Simulation summary

Formula	Space group	System	Method	Remark	Final N$_{vac}$(Al)	Final N$_{vac}$(Sb)	Final count of defect atoms (interstitials + shifted atoms + antisites)	N$_{repl}$ (same-species replacements)	Final displacement of the primary knock-on atom [angstrom]
AlSb	F-43m	recoiling Al atom, bonded to 4 Sb, 144-atom cell at 0 K, kicked about 3° off [-1-1-1], 68° from pointing at a bonded neighbour, on a line that passes 2.3 Å from the Sb atom 4.6 Å ahead, one trajectory after a recoil of 24.8 eV	r2SCAN molecular dynamics	may depend on the cell's size, as an interstitial ended nearer an image of its vacancy	1	0.00	1	1	2.7